Computed values

LiCdInF6 in R3 by DFT-r2SCAN -> total magnetic moment per atom 0.00 μB per atom
Eu2PH in R-3m by DFT-r2SCAN -> total magnetic moment per atom 3.50 μB per atom